First-principles data

| compound | space group | system | expt. | functional | remark | result |
|---|---|---|---|---|---|---|
| marcasite iron ditelluride(001) surface | Pnnm | 11.5 Å film | - | GGA-PBEsol | doubtful | surface energy 1.22 J/m2 |
| HfMoN2 | P-6m2 | - | - | PET-MAD-S 1.6 (machine-learned potential) | - | bulk modulus 229 GPa |
| Ge2BiSbTe2Se3 | Cm | - | - | SevenNet-0 (machine-learned potential) | - | volume 30.4 Å³/atom |
| hexagonal Pb₂RbPBr₂ | P6̄m2 | selenium substitutional on bromine, 12.5% Se | - | r²SCAN | - | lattice constant a 4.257 Å; lattice constant c 12.44 Å; mean distance from the doped site to its 6 nearest neighbours 3.250 Å; change in volume per atom -0.362 % |
| cubic ordered Zn₀.₂₅Cd₀.₇₅Se | P4̄3m | neutral selenium vacancy defect, 32-atom cell, from the pure elements | - | PBE+D3(BJ) | doubtful: it includes the strain energy of another functional's geometry | defect formation energy 2.51 eV |
| hexagonal germanium dioxide(0001) surface | - | 5.6 Å film | - | HSE06@PBE | - | ionization energy 9.33 eV |
| WPb2 | P6222 | (0001) surface, 12.6 Å film | - | GGA-PBEsol | - | work function 4.20 eV |
| rhombohedral ordered InP₀.₂Sb₀.₈ | R3m | germanium substitutional on antimony (site 4 of 4), 1 in 12 | - | PBEsol+D3(BJ) | doubtful | density of states within about 0.4 eV of the Fermi level 0.139 states/eV per atom |
| BVS4 | I-4 | - | - | PET-OMat-S (machine-learned potential) | - | lowest optical phonon at the zone centre (negative if imaginary) 90.86 cm⁻¹ |
| TiSiC2 | P3m1 | V substituting for Ti, 1 in 9 | - | RPBE | doubtful: it includes the strain energy of another functional's geometry | substitution energy 0.88 eV |
| Cu₃Al | - | (111) slab, about 8 Å thick | - | GGA-PBE | - | work function 4.65 eV |
| hexagonal PbTaS₂ | P6₃/mmc | neutral sulfur vacancy defect, 32-atom cell | - | GGA-PBEsol | doubtful | density of states within about 0.4 eV of the Fermi level 0.343 states/eV per atom |
| zircon-type calcium chromate(110) surface | - | 13.0 Å film | - | GGA-PBE | doubtful | electron affinity 5.29 eV |
| tetragonal ordered Ge₀.₅Si₀.₅O₂(110) surface | I4₁md | 6.5 Å film | - | SCAN | doubtful: it includes the strain energy of another functional's geometry | surface energy 1.27 J/m2 |
| rock-salt NbC | Fm-3m | (001) surface, 11.1 Å film | NbC (Fm-3m): mean surface energy = 2.35 J/m² | GGA-PBEsol | - | surface energy 1.71 J/m2 |
| 3R-niobium disulfide | - | 2D slab, 1 layer | - | GGA-PBEsol | - | work function 6.22 eV |
| cubic silver (Ag) | Fm3̄m | (001)-oriented surface, 8.1 Å film | Ag (Fm-3m): mean surface energy = 1.12 J/m² (solid at melting point) | LDA | doubtful: it includes the strain energy of another functional's geometry | surface energy 1.30 J/m2 |
| ordered Ga₀.₅Al₀.₅As | - | (112̄0) slab, about 8 Å thick ({110} on the underlying cubic axes), with P for the outermost As | - | GGA-PBEsol | - | ionization energy 5.40 eV |
| Li2GeSeS2 | Cc | - | - | r²SCAN | doubtful: it includes the strain energy of another functional's geometry | energy of formation -0.99 eV/atom |
| tetragonal TaTiVC₃(110) surface | I4mm | 4.3 Å film | - | GGA-PBE | - | work function 3.70 eV |
| rhombohedral GeBiSbTe₄ | R3m | neutral antimony vacancy defect, 28-atom cell | undoped GeBiSbTe4 (trigonal, R-3m): band gap = 0.2 eV | LDA | - | calculated widest gap near the Fermi level 0.281 eV; calculated gap between filled and empty levels 0.000 eV |
| Mg2SiSe6S | R3 | sheet, 2 layers | - | LDA | doubtful | work function 5.30 eV |
| InGa2PAs2 | I-4m2 | - | - | HSE06@PBE | - | calculated smallest direct gap 1.148 eV |
| orthorhombic Ag₂GeS₃(100) surface | Cmc2₁ | 17.5 Å film | - | LAK | doubtful: it includes the strain energy of another functional's geometry | surface energy 0.26 J/m2 |
| Co2NiSi6 | P-3m1 | (10-10) surface, 9.9 Å film | - | r²SCAN | doubtful: it includes the strain energy of another functional's geometry | surface energy 2.08 J/m2 |
| Co2NiPtSi8 | P2/m | - | - | GGA-PBE | - | density of states within about 0.4 eV of the Fermi level 0.212 states/eV per atom; energy of mixing from CoNiSi4 and CoPtSi4 in the R-3m structure 9.225 meV/atom |
| trigonal Al₂Ta₃TiC₂ | P3m1 | germanium substitutional on carbon (next to 6 Ta), 1 in 8 | - | LDA | - | density of states within about 0.4 eV of the Fermi level 0.379 states/eV per atom |
| NaCl-type sodium bromide | - | - | a = 5.96 Å (cubic, single crystal) | GGA-PBEsol | - | lattice constant a 5.929 Å |
| orthorhombic Pd₃Ni₂MnGe₃ | Amm2 | - | - | AM05 | - | density of states within about 0.4 eV of the Fermi level 0.416 states/eV per atom; spin polarisation near the Fermi level -30.24 %; largest spin moment on one atom 3.524 μB; energy of mixing from MnPdGe and NiPdGe in the P-62m structure 18.97 meV/atom |
| α-quartz SiO2 | P3221 | Sb substituting for Si, 1 in 9 | undoped SiO2 (quartz, P3121): band gap = 9.0 eV (approximate) | HSE06@PBE | - | calculated widest gap near the Fermi level 3.380 eV; calculated gap between filled and empty levels 1.792 eV; net spin moment of the cell 1 μB; largest spin moment on one atom 0.204 μB |
| antiperovskite AlSc₃C | Pm3̄m | neutral aluminum-on-carbon antisite, 40-atom cell, from the pure elements | - | SevenNet-0 (machine-learned potential) | - | defect formation energy 4.60 eV |
| orthorhombic PbAu₂P₂ | Cmcm | magnesium substitutional on gold (2-fold site), 1 in 12 | - | GGA-PBEsol | - | density of states within about 0.4 eV of the Fermi level 0.310 states/eV per atom |